With PET-OMAD-S (machine-learned potential), we obtain for aluminum (Al) a bulk elastic modulus of 81 GPa. In the lab, it shows a bulk modulus of 70 GPa (approximate).
With PBE, we obtain for AsIn2P (space group R3m) a cell volume per atom of 28.0 Å^3/atom.
Calculations on BaCdSn2 (space group Amm2) with PET-MAD-S 1.6 (machine-learned potential) yield a cell volume per atom of 34.4 Å^3/atom.
Calculations on AlPtW6 (space group P-4m2) with PET-OMat-S (machine-learned potential) yield an isotropic shear modulus μ (Hill approximation) of 101.5 GPa, a Young's modulus (Voigt–Reuss–Hill average) of 269.4 GPa, a C11 of 480.4 GPa, a C12 of 155.0 GPa, a C13 of 148.4 GPa and a C33 of 478.6 GPa.
Calculations on TaNbCN (space group P-6m2) (+2% biaxial strain in the (0001) plane) with PET-MAD-S 1.6 (machine-learned potential) yield a strain energy of 14.92 meV/atom and an average in-plane stress (tensile positive) of 10.54 GPa.
With LDA (VWN)+SOC, we obtain for tantalum disulfide (TaS2) (space group R-3m) a calculated band gap of 0.00 eV.
With GFN1-xTB (tight binding), we obtain for CoNi2PtSi4 (space group Pm) (+2.4% equibiaxial strain in (001)) (remark: doubtful: it relaxed to a cell whose proportions differ from the given one's by over 8%) a strain energy of 8.742 meV/atom and an average in-plane stress (tensile positive) of 4.064 GPa.
Calculations on BInP2 (space group R3m) (+1% equibiaxial strain in (0001)) with PET-MAD-S 1.6 (machine-learned potential) yield a cell volume per atom of 18.4 Å^3/atom.
With PBE, we obtain for Co8HoLaMn2 (space group Immm) (remark: 4f levels left out) a calculated band gap on the k-point mesh, which may exceed the true gap (0 if below 0.1 eV) of 0.00 eV.
Calculations on niobium oxytrichloride (NbOCl3) (space group P-421m) (+3.6% axial strain along [100] at fixed cross-section) with HSE06@PBE yield a calculated band gap of 4.53 eV.
With optB86b-vdW, we obtain for CoTi (space group Pm-3m) a D(E) averaged from about 0.2 eV below to about 0.2 eV above EF of 1.187 states/eV per atom, a mean Fermi velocity ⟨vF⟩ of 3.176 10⁵ m/s, a spin polarisation near the Fermi level of 7.35 % and a maximum spin magnetic moment on a single atom of 0.623 Bohr magnetons.
Calculations on Mg2O6SiTi (space group R3) with LDA (remark: doubtful; without LO-TO splitting) yield a highest-frequency Γ mode without LO–TO splitting of 740 1/cm.
With GLLB-SC, we obtain for AgGaSeS (space group I212121) an electron effective mass of 0.14 m0.
With LDA, we obtain for Ge2N2O (space group Cmc21) ((100) in-plane biaxial strain of -3.6%, no out-of-plane cell relaxation) a hole effective mass mh* harmonically averaged over directions of 1.956 m0.
Calculations on a sheet of PtS4Sn (under an in-plane biaxial strain of +3.6%) with PBEsol yield an E_vac − E_CBM of 4.90 eV.
Calculations on NbW3 (space group P2/m) with WC yield a D(E) averaged from about 0.2 eV below to about 0.2 eV above EF of 0.385 states/eV per atom and a mean Fermi velocity ⟨vF⟩ of 7.564 10⁵ m/s.
Calculations on a sheet of Ge5SiP6 with PBE yield an electron effective mass of 0.27 m0.
With r²SCAN, we obtain for cristobalite-type boron phosphate ((001) in-plane biaxial strain of +2.25%, no out-of-plane cell relaxation) a mean NN distance of 1.478 angstrom, a shortest B–neighbor distance in the first coordination shell of 1.467 angstrom and a longest B–neighbour distance in the first coordination sphere of 1.467 angstrom.
With PBEsol, we obtain for GdGe2Ru2 (space group I4/mmm) (constrained to the GdFe2Ge2 lattice) (remark: doubtful) a spin polarisation near the Fermi level of -7.08 %.
With PBE, we obtain for AlBP2 (space group P-4m2) (remark: without LO-TO splitting) a highest-frequency Γ mode without LO–TO splitting of 662 1/cm.
With r²SCAN, we obtain for Al4GaP5 (space group Imm2) (+1% axial strain along [010] at fixed cross-section) (remark: doubtful) an electron effective mass of 0.34 m0.
With HSE06, we obtain for wurtzite aluminum antimonide a calculated minimum vertical band gap of 1.560 eV. In the lab, AlSb (F-43m) shows a smallest direct gap of 2.22 eV (300 K).
Calculations on Al2GaN4Sc (space group P-42m) with PET-MAD-S 1.6 (machine-learned potential) yield a cell volume per atom of 11.6 Å^3/atom.
With PBEsol, we obtain for K3Cl2Br (space group I4/mmm) (+1% uniaxial strain along [110]) a cell volume per atom of 32.4 Å^3/atom.
Calculations on CaNaO2 (space group P4/mmm) with PBE (remark: doubtful: it includes the strain energy of another functional's geometry) yield a ΔEf of -1.78 eV/atom.
With PBE+D3(BJ), we obtain for PtS2Se2Zr (space group C2/m) (-1% equibiaxial strain in (100)) a lattice parameter a of 12.34 angstrom, a length of lattice vector b of 3.645 angstrom, a unit-cell parameter c of 5.885 angstrom, a D_calc of 6.797 g cm⁻³, a mean NN distance of 2.491 angstrom and a shortest Se–neighbor distance in the first coordination shell of 2.553 angstrom.
With GLLB-SC, we obtain for Al2SSe (space group P3m1) a calculated band gap of 2.38 eV.
Calculations on CaNi4O8 (space group R-3m) with PBE yield a magnetization M of 0.13 Bohr magnetons per atom.
With PBEsol, we obtain for Hf4N5Zr (space group R-3m) ((0001) in-plane biaxial strain of -1.5%, no out-of-plane cell relaxation) a calculated band gap of 0.00 eV.
Calculations on FeNiPt (space group Imm2) with PBE yield a lattice parameter a of 2.680 angstrom, a length of lattice vector b of 3.620 angstrom, a unit-cell parameter c of 8.043 angstrom, a D_calc of 13.18 g cm⁻³ and a mean NN distance of 2.597 angstrom.
With PBE, we obtain for In2LaO6Sc (space group P-6m2) an electron effective mass of 0.24 m0.
With optB88-vdW, we obtain for Cr3Ga2W3 (space group Pmm2) (constrained to the V3Cr3Ga2 lattice) a D(E) averaged from about 0.2 eV below to about 0.2 eV above EF of 0.565 states/eV per atom.